Simulation summary

bare TiN(100) surface, trichloro(cyclopentadienyl)hafnium adsorbed, 1.16 nm² cell; transition-state theory on optB88-vdW//r2SCAN+rVV10 (remark: not checked against measurements); Arrhenius E_des for intact molecular desorption at 250 °C: 2.32 eV; lg(k_des/s⁻¹), molecular desorption, T = 150 °C: -8.2; lg(k_des/s⁻¹), molecular desorption, T = 250 °C: -2.9; lg(k_des/s⁻¹), molecular desorption, T = 350 °C: 0.7; lg(k_des/s⁻¹), molecular desorption, T = 450 °C: 3.2
a-Si3N4 surface bearing 4.3 NH2 groups and 4.3 NH groups per nm², MoCl5 adsorbed on a full inhibitor layer of 1,2,4-triazole (bound by triazole + NH2* → C2H2N3* + NH3; 3.4 per nm²), 1.16 nm² cell; transition-state theory on r2SCAN+rVV10 (remark: not checked against measurements; one patch of a glass that a learned potential made; the slab has a lower form; with estimated vibrations); Arrhenius E_des for intact molecular desorption at 400 °C: 1.48 eV; log10 of the pre-exponential factor for molecular desorption in s⁻¹ at 400 °C: 19.1; lg(k_des/s⁻¹), molecular desorption, T = 250 °C: 4.8; lg(k_des/s⁻¹), molecular desorption, T = 400 °C: 8.0; lg(k_des/s⁻¹), molecular desorption, T = 550 °C: 10.0
bare W(110), 1-hexene adsorbed, 1.13 nm² cell; transition-state theory on optB88-vdW//r2SCAN+rVV10 (remark: not checked against measurements); Arrhenius E_des for intact molecular desorption at 250 °C: 2.02 eV; lg(k_des/s⁻¹), molecular desorption, T = 150 °C: -4.8; lg(k_des/s⁻¹), molecular desorption, T = 250 °C: -0.2; lg(k_des/s⁻¹), molecular desorption, T = 350 °C: 2.9; lg(k_des/s⁻¹), molecular desorption, T = 450 °C: 5.1
bare cobalt(0001), MoO2Cl2 adsorbed on a full inhibitor layer of 3-hexyne (bound by hexyne → C6H9* + ½ H2; 3.4 per nm²), less one molecule per cell,, 1.47 nm² cell; transition-state theory on r2SCAN+rVV10 (remark: not checked against measurements; the reference layer relaxed to a lower form; with estimated vibrations); Arrhenius E_des for intact molecular desorption at 400 °C: 2.58 eV; log10 of the pre-exponential factor for molecular desorption in s⁻¹ at 400 °C: 17.2; lg(k_des/s⁻¹), molecular desorption, T = 250 °C: -7.7; lg(k_des/s⁻¹), molecular desorption, T = 400 °C: -2.1; lg(k_des/s⁻¹), molecular desorption, T = 550 °C: 1.4
a-SiO2 slab with 4.1 surface OH per nm², tricarbonyl(1,3-cyclohexadiene)ruthenium adsorbed on a full inhibitor layer of bis(dimethylamino)dimethylsilane (bound by SiMe2(NMe2)2 + H* → SiC4H12N* + C2H7N; 2.1 per nm²), less one molecule per cell,, 1.45 nm² cell; transition-state theory on optB88-vdW//r2SCAN+rVV10 (remark: not checked against measurements; one patch of a glass that a learned potential made; the reference layer relaxed to a lower form; the slab has a lower form; with estimated vibrations); Arrhenius E_des for intact molecular desorption at 250 °C: 0.82 eV; lg(k_des/s⁻¹), molecular desorption, T = 150 °C: 8.3; lg(k_des/s⁻¹), molecular desorption, T = 250 °C: 10.1; lg(k_des/s⁻¹), molecular desorption, T = 350 °C: 11.4
bare Ru(0001), tetrakis(tert-butoxo)hafnium adsorbed on a full inhibitor layer of aniline (bound by aniline → C6H6N* + ½ H2; 1.9 per nm²), 1.57 nm² cell; transition-state theory on r2SCAN+rVV10 (remark: not checked against measurements; with estimated vibrations); Arrhenius E_des for intact molecular desorption at 250 °C: 1.41 eV; log10 of the pre-exponential factor for molecular desorption in s⁻¹ at 250 °C: 22.1; lg(k_des/s⁻¹), molecular desorption, T = 150 °C: 5.3; lg(k_des/s⁻¹), molecular desorption, T = 250 °C: 8.5; lg(k_des/s⁻¹), molecular desorption, T = 350 °C: 10.7
bare molybdenum(110), MoCl5 adsorbed on a full inhibitor layer of 1,3-dimethylimidazol-2-ylidene (bound by IMe → C5H7N2* + ½ H2; 2.6 per nm²), 1.54 nm² cell; transition-state theory on r2SCAN+rVV10 (remark: not checked against measurements; with estimated vibrations); Arrhenius E_des for intact molecular desorption at 400 °C: 3.37 eV; log10 of the pre-exponential factor for molecular desorption in s⁻¹ at 400 °C: 18.1; lg(k_des/s⁻¹), molecular desorption, T = 250 °C: -14.4; lg(k_des/s⁻¹), molecular desorption, T = 400 °C: -7.2; lg(k_des/s⁻¹), molecular desorption, T = 550 °C: -2.6
a-Al2O3 slab with 7.2 surface OH per nm², MoO2Cl2 adsorbed on a full inhibitor layer of pivalic acid (bound by tBuCOOH + OH* → C5H9O2* + H2O; 3.6 per nm²), less one molecule per cell,, 1.11 nm² cell; transition-state theory on optB88-vdW//r2SCAN+rVV10 (remark: not checked against measurements; one patch of a glass that a learned potential made; the slab has a lower form; with estimated vibrations); Arrhenius E_des for intact molecular desorption at 400 °C: 1.03 eV; lg(k_des/s⁻¹), molecular desorption, T = 250 °C: 7.3; lg(k_des/s⁻¹), molecular desorption, T = 400 °C: 9.6; lg(k_des/s⁻¹), molecular desorption, T = 550 °C: 11.0
amorphous Si2N2O functionalized with NH2 at 1.7/nm², OH at 3.4/nm² and NH at 3.4/nm², (dimethylamino)trimethylsilane adsorbed, 1.18 nm² cell; transition-state theory on r2SCAN+rVV10 (remark: not checked against measurements; one patch of a glass that a learned potential made; the slab has a lower form); Arrhenius E_des for intact molecular desorption at 250 °C: 0.70 eV; log10 of the pre-exponential factor for molecular desorption in s⁻¹ at 250 °C: 18.1; lg(k_des/s⁻¹), molecular desorption, T = 150 °C: 9.7; lg(k_des/s⁻¹), molecular desorption, T = 250 °C: 11.3; lg(k_des/s⁻¹), molecular desorption, T = 350 °C: 12.4; lg(k_des/s⁻¹), molecular desorption, T = 450 °C: 13.1
HfO2 (amorphous, 6.7 surface F per nm²), aniline adsorbed, 1.19 nm² cell; transition-state theory on r2SCAN+rVV10 (remark: not checked against measurements; includes a rearrangement of the surface; one patch of a glass that a learned potential made; the slab has a lower form); Arrhenius E_des for intact molecular desorption at 250 °C: 1.41 eV; log10 of the pre-exponential factor for molecular desorption in s⁻¹ at 250 °C: 17.5; lg(k_des/s⁻¹), molecular desorption, T = 150 °C: 0.7; lg(k_des/s⁻¹), molecular desorption, T = 250 °C: 3.9; lg(k_des/s⁻¹), molecular desorption, T = 350 °C: 6.1; lg(k_des/s⁻¹), molecular desorption, T = 450 °C: 7.7
a-Ta2O5 slab with 4.7 surface OH per nm², bis(acetylacetonato)dicarbonylruthenium adsorbed, 1.27 nm² cell; transition-state theory on optB88-vdW//r2SCAN+rVV10 (remark: not checked against measurements; crowded by its periodic images; one patch of a glass that a learned potential made; the slab has a lower form); Arrhenius E_des for intact molecular desorption at 250 °C: 1.82 eV; lg(k_des/s⁻¹), molecular desorption, T = 150 °C: -0.4; lg(k_des/s⁻¹), molecular desorption, T = 250 °C: 3.7; lg(k_des/s⁻¹), molecular desorption, T = 350 °C: 6.6; lg(k_des/s⁻¹), molecular desorption, T = 450 °C: 8.6
amorphous WO3 with an OH density of 4.1 nm⁻², as a model of native W oxide, Mo(CO)6 adsorbed, 1.46 nm² cell; transition-state theory on ωB97M-V//r2SCAN+rVV10 (remark: not checked against measurements; one patch of a glass that a learned potential made); Arrhenius E_des for intact molecular desorption at 250 °C: 0.55 eV; lg(k_des/s⁻¹), molecular desorption, T = 150 °C: 10.2; lg(k_des/s⁻¹), molecular desorption, T = 250 °C: 11.4; lg(k_des/s⁻¹), molecular desorption, T = 350 °C: 12.3; lg(k_des/s⁻¹), molecular desorption, T = 450 °C: 12.8